Calculated properties

crystal  space group  system  method  remark  mean outward shift of the defect site's first shell of neighbours [Å]  largest shift of a host atom [Å]
YSc3Zn8  P3m1  neutral missing zinc atom (V_{Zn}) (site 2 of 4), supercell of 36 atoms  r2SCAN  -  0.020  0.227
GaAlBAs3  Imm2  neutral Al-on-Ga antisite, 54-atom cell  r2SCAN  -  0.001  0.010
Pd2Ge  I4/mmm  neutral palladium-on-germanium antisite (Pd_{Ge}), supercell of 24 atoms  r2SCAN  -  0.106  0.191
MgTiIrRh  F-43m  neutral Ir-on-Mg antisite, 32-atom cell  r2SCAN  -  0.043  0.068
Pt3CuAl2  P4/mmm  neutral missing copper atom (V_{Cu}), supercell of 24 atoms  r2SCAN  -  -0.016  0.051
Mo5Cr4  I4/mmm  neutral missing molybdenum atom (V_{Mo}) (8-fold site), supercell of 27 atoms  r2SCAN  -  -0.021  0.026
In5Te6  C2/m  neutral Te vacancy (site 1 of 2), 33-atom cell  r2SCAN  -  0.215  0.277
Y3ZrIr8  Cm  neutral missing yttrium atom (V_{Y}) (next to 12 Ir, 1 Y and 3 Zr), supercell of 36 atoms  r2SCAN  -  -0.099  0.504
TiMo3Te8  Cm  neutral titanium-on-molybdenum antisite (Ti_{Mo}) (site 2 of 2), supercell of 24 atoms  r2SCAN+rVV10  -  0.026  0.086
Hg5ZnTe6  P3m1  neutral missing mercury atom (V_{Hg}) (site 5 of 5), supercell of 48 atoms  r2SCAN  -  -0.252  0.273
CdHgZn6Te8  Cm  neutral missing tellurium atom (V_{Te}) (site 2 of 8), supercell of 32 atoms  HSE06  -  -0.037  1.319
Hf3TiVN5  R3m  neutral vanadium-on-titanium antisite, supercell of 40 atoms  r2SCAN  -  0.006  0.160
Ti4Nb4Rh  I4/mmm  neutral niobium-on-titanium antisite (Nb_{Ti}), supercell of 27 atoms  r2SCAN  -  0.005  0.022
ScAlN2  P4mm  neutral missing aluminum atom (V_{Al}) (site 1 of 3), supercell of 48 atoms  r2SCAN  -  0.203  0.235
Sn3TeSe3  P2_1/m  neutral missing selenium atom (V_{Se}) (4-fold site), supercell of 28 atoms  r2SCAN  -  0.015  0.495
SrRhGa6  P4/mmm  neutral missing gallium atom (V_{Ga}) (5-fold site), supercell of 32 atoms  r2SCAN  -  -0.062  0.083
Nb3Ru5B2  P4/mbm  neutral missing ruthenium atom (V_{Ru}) (4-fold site), supercell of 40 atoms  r2SCAN  -  -0.125  0.130
Na2LiRhCl6  R3  neutral rhodium-on-sodium antisite (Rh_{Na}) (site 2 of 2), supercell of 30 atoms  r2SCAN  -  -0.220  0.524
AlB7P6As2  P3m1  neutral missing phosphorus atom (V_{P}) (site 3 of 6), supercell of 48 atoms  r2SCAN  -  0.247  0.295
AgInSeO5  C2/c  neutral missing selenium atom (V_{Se}), supercell of 32 atoms  r2SCAN  -  0.314  1.464
MgAl2GeN4  I-42m  neutral aluminum-on-magnesium antisite (Al_{Mg}), supercell of 40 atoms  r2SCAN  -  -0.133  0.133
Fe15Si  Pm-3m  neutral missing iron atom (V_{Fe}) (site 4 of 4), supercell of 32 atoms  r2SCAN  -  -0.106  0.141
ScCo2NiC  P4/mmm  neutral missing carbon atom (V_{C}), supercell of 30 atoms  PBEsol  -  -0.040  0.095
strontium iron niobate  P2_1/c  neutral strontium-on-niobium antisite (Sr_{Nb}), supercell of 40 atoms  PBEsol  not the ground state  0.310  0.330